Calculations on Rb₂PbCl₄ in C2/m with HSE06 (remark: doubtful: it relaxed to a cell whose proportions differ from the given one's by over 8%) yield a formation energy of -1.7 eV/atom.
With SOGGA11, we obtain for Pb₄CdS₅ in R3̄m (remark: doubtful: it includes the strain energy of another functional's geometry) a formation energy of -0.5 eV/atom.
Calculations on GdMnRuGa2 in I-4m2 with PET-OMat-S (machine-learned potential) yield a formation energy of -0.4 eV/atom.
With PET-OMat-S (machine-learned potential), we obtain for HfTiCoIn in P4mm a formation energy of -0.2 eV/atom.
With r2SCAN+SOC, we obtain for zinc-blende ZnPo a formation energy of -0.2 eV/atom.
With HSE06, we obtain for HfV2C2 in Immm a formation energy of -0.8 eV/atom.
Calculations on RbLiWO4 in P31c with WC (remark: doubtful: it includes the strain energy of another functional's geometry) yield a formation energy of -2.3 eV/atom.
Calculations on tantalum(IV) sulfide (TaS₂) in P4₂/mnm with optB86b-vdW (remark: doubtful: it includes the strain energy of another functional's geometry) yield a formation energy of -1.0 eV/atom. In experiments on TaS2 (phase not stated), the formation enthalpy is -354 kJ/mol (298.15 K).